Formula & Space group & Method & Result \\
\hline
TiW & I4/mmm, no. 139 & DFT (r2SCAN) & reflectivity at 450 nm 51 %; reflectivity at 550 nm 50 %; reflectivity at 633 nm 54 %; reflectivity at 650 nm 55 % \\
C₁₈H₁₅BrF₃NO & P1, no. 1 & r2SCAN+rVV10 & energy separation between the two highest valence bands 0.49 eV \\
Ag₂Al₄Mg₃ & C2/m, no. 12 & DFT (r2SCAN) & hyperbolic window width 0.00 eV; interband ε2 averaged over 800–2500 nm 78 \\
BaCaN₄Ti₂ & P4mm, no. 99 & r2SCAN shifted to the HSE06 gap & RI at 589 nm (polarization ⊥ c) 2.91; refractive index at 589 nm for light polarized along c 2.88 \\